DFT results

gaseous WH2Cl2⁻, anion of: dichlorodihydridotungsten / ωB97M-V//ωB97X-D3(BJ) / ground-state multiplicity 4